Calculated properties

Within r2SCAN+rVV10, Zn₂AgTe₃ [Cc, monoclinic] is found to have a N(E_F) including spin-orbit coupling of 0.44 per eV per atom.
Within r2SCAN, CuLuSeS [P3m1, trigonal] is found to have a VBM-referenced center of mass of the occupied Se 4p partial DOS of -3.89 eV, a sulfur 3p occupation number per atom of 4.8 and a VBM-referenced center of mass of the occupied S 3p partial DOS of -3.52 eV.
Within r2SCAN+rVV10, C₁₃H₁₂BrN₃O₄ [Cc, monoclinic] is found to have a ΔE_f of -0.16 eV atom⁻¹.
AuIrTe4 [P2/m] was studied in r2SCAN+rVV10, where its solar absorptance of an opaque sample equals 48 %, its daylight transmittance of a 10 nm film equals 20 %, its spectral extent of optical hyperbolicity equals 0.00 eV and its mean imaginary part of the interband dielectric function from 800 to 2500 nm equals 19.
HfPbNa₂Te₄ [P2/m, monoclinic] was studied in r2SCAN+rVV10, where its conduction-band effective mass equals 0.49 m0.
Fe₂DySi₂ [I4/mmm, tetragonal] was studied in r2SCAN, where its reflectance at a wavelength of 450 nm equals 39 %, its reflectance at a wavelength of 550 nm equals 46 %, its reflectance at a wavelength of 633 nm equals 47 % and its reflectance at a wavelength of 650 nm equals 47 %.
FeTaTi₄ [C2/m, monoclinic] was studied in r2SCAN, where its titanium 3d occupation number per atom equals 2.9, its titanium 3d band centre (filled states only, Fermi level at zero) equals -1.59 eV, its tantalum 5d occupation number per atom equals 4.1, its tantalum 5d band centre (filled states only, Fermi level at zero) equals -1.93 eV, its iron 3d occupation number per atom equals 6.9 and its iron 3d band centre (filled states only, Fermi level at zero) equals -1.97 eV.
Within r2SCAN, Ga₂NiMgBa [P4/mmm, tetragonal] is found to have a cell volume per atom of 21.9 A^3/atom.
Within r2SCAN+U, SnCu₃O₄ [I4̄2m, tetragonal] is found to have an on-site magnetic moment m_O of 0.07 μ_B.
Within r2SCAN, DyPd2Sn [Fm-3m] is found to have an imaginary part of the dielectric constant due to interband transitions at 3 eV of 7.7 and an imaginary part of the dielectric constant due to interband transitions at 5 eV of 11.
Within r2SCAN, MgSn4 [P21/c] is found to have a mean Mg Bader volume of 8.8 Å³ and a mean Sn Bader volume of 33.5 Å³.
PuTl₂RbCl₈ [P2/m, monoclinic] was studied in HSE06, where its calculated direct gap E_g^dir equals 0.43 eV.